Task: estimate the DD-r²SCAN result for interstitial C in monoclinic HfO2 (P21/c) (net spin 0 μB at charge +4 and 1 μB at charge +3, in a metastable form at charge +4) (remark: one charge is never the lowest (negative U); other motions may carry the capture; such barriers missed their lab check, and real ones can be far lower).
Answer: Marcus-theory energy barrier to electron capture, initial charge +4 0.26 eV